Computed values

* conversion of one Mo(CH2CHCHCH2)3(g) with 12 HCOOH(g) to Mo(s), releasing 24 CO(g) and 21 H2(g): r2SCAN+rVV10//rev-vdW-DF2 (remark: this method missed its lab check, putting depositions too far uphill) reaction energy (electronic) 31.18 eV, Gibbs free energy of reaction at 200 °C and 1 bar partial pressure of each gas 4.62 eV, Gibbs free energy of reaction at 300 °C and 1 bar partial pressure of each gas 0.20 eV, Gibbs free energy of reaction at 400 °C and 1 bar partial pressure of each gas -4.25 eV
* reaction Ru(dmpd)2(g) + 3 H2(g) → Ru(s) + 7 C2H4(g), dmpd: 2,4-dimethylpentadienyl: optB88-vdW//rev-vdW-DF2 (remark: this method missed its lab check, putting depositions too far uphill) reaction energy (electronic) 2.26 eV, Gibbs free energy of reaction at 200 °C and 1 bar partial pressure of each gas -0.64 eV, Gibbs free energy of reaction at 300 °C and 1 bar partial pressure of each gas -1.27 eV, Gibbs free energy of reaction at 400 °C and 1 bar partial pressure of each gas -1.88 eV
* reaction Rh(C2H4)2(acac)(g) → Rh(s) + 2 C2H4(g) + 3/2 C2H2(g) + 2 CO(g) + 2 H2(g), acac: acetylacetonate: optB88-vdW//rev-vdW-DF2 (remark: this method missed its lab check, putting depositions too far uphill) reaction energy (electronic) 6.70 eV, Gibbs free energy of reaction at 200 °C and 1 bar partial pressure of each gas 1.27 eV, Gibbs free energy of reaction at 300 °C and 1 bar partial pressure of each gas 0.31 eV, Gibbs free energy of reaction at 400 °C and 1 bar partial pressure of each gas -0.65 eV
* reaction Ir(C2H4)2Cp(g) + 18 H2O(g) → Ir(s) + 9 CO2(g) + 49/2 H2(g): optB88-vdW//rev-vdW-DF2 (remark: this method missed its lab check, putting depositions too far uphill) reaction energy (electronic) 6.10 eV, Gibbs free energy of reaction at 200 °C and 1 bar partial pressure of each gas -5.45 eV, Gibbs free energy of reaction at 300 °C and 1 bar partial pressure of each gas -6.97 eV, Gibbs free energy of reaction at 400 °C and 1 bar partial pressure of each gas -8.55 eV
* reaction MoO2Cl2(g) + 5/3 Si3H8(g) → MoSi2(s) + SiCl2(g) + 2 SiO(g) + 20/3 H2(g): optB88-vdW//rev-vdW-DF2 (remark: this method missed its lab check, putting depositions too far uphill) reaction energy (electronic) 1.34 eV, Gibbs free energy of reaction at 200 °C and 1 bar partial pressure of each gas -2.74 eV, Gibbs free energy of reaction at 300 °C and 1 bar partial pressure of each gas -3.51 eV, Gibbs free energy of reaction at 400 °C and 1 bar partial pressure of each gas -4.28 eV
* reaction Co(tmeda)Cl2(g) + 2 SiH3N(CH3)2(g) → CoSi2(s) + tmeda(g) + 2 HN(CH3)2(g) + H2(g) + 2 HCl(g), tmeda: tetramethylethylenediamine: r2SCAN+rVV10//rev-vdW-DF2 (remark: this method missed its lab check, putting depositions too far uphill) reaction energy (electronic) 0.37 eV, Gibbs free energy of reaction at 200 °C and 1 bar partial pressure of each gas -1.33 eV, Gibbs free energy of reaction at 300 °C and 1 bar partial pressure of each gas -1.68 eV, Gibbs free energy of reaction at 400 °C and 1 bar partial pressure of each gas -2.03 eV
* reaction Ni(acac)2(g) + 2 SiH2I2(g) → NiSi2(s) + 3 C2H2(g) + 4 CO(g) + 4 H2(g) + 4 HI(g), acac: acetylacetonate: RPBE//rev-vdW-DF2 (remark: this method missed its lab check, putting depositions too far uphill) reaction energy (electronic) 13.12 eV, Gibbs free energy of reaction at 200 °C and 1 bar partial pressure of each gas 3.42 eV, Gibbs free energy of reaction at 300 °C and 1 bar partial pressure of each gas 1.72 eV, Gibbs free energy of reaction at 400 °C and 1 bar partial pressure of each gas 0.02 eV
* reaction TiCpCl3(g) + 5/2 [AlI3]2(g) + 15/2 H2(g) → Al3Ti(s) + AlCp(g) + AlCl3(g) + 15 HI(g): optB88-vdW//rev-vdW-DF2 (remark: this method missed its lab check, putting depositions too far uphill) reaction energy (electronic) 18.15 eV, Gibbs free energy of reaction at 200 °C and 1 bar partial pressure of each gas 13.26 eV, Gibbs free energy of reaction at 300 °C and 1 bar partial pressure of each gas 12.37 eV, Gibbs free energy of reaction at 400 °C and 1 bar partial pressure of each gas 11.50 eV